Calculated properties

r2SCAN+rVV10 run on uncovered monoclinic HfO₂(1̄11), reaction HfCl3* → HfCl2* + Cl* (further dissociation; following HfCl4 → HfCl3* + Cl*; the grafted Hf is bonded to two O of the surface), 1.31 nm² cell finished: R(Cl-Hf) in the transition-state geometry, new bond = 2.81 angstrom, TS bond length of the Hf–Cl bond that is cleaved = 3.75 angstrom, lower bound on ν‡ (imaginary mode, absolute value) = 65 1/cm
r2SCAN+rVV10 run on HfF₄ (100) surface, ligand transfer F* + TiCl4 → Cl* + TiFCl3, which hands Cl to a top Hf atom (originally bonded to 6 F), 1.52 nm² cell (remark: the saddle may be that of another motion) finished: interatomic Cl-Hf distance in the activated complex (bond made by the reaction) = 2.33 angstrom, interatomic Ti-F distance in the activated complex (bond made by the reaction) = 1.91 angstrom, Ti-Cl separation at the saddle point (bond broken in the reaction) = 3.82 angstrom, F-Hf separation at the saddle point (bond broken in the reaction) = 2.18 angstrom, lower bound on the imaginary-mode wavenumber of the transition state = 64 1/cm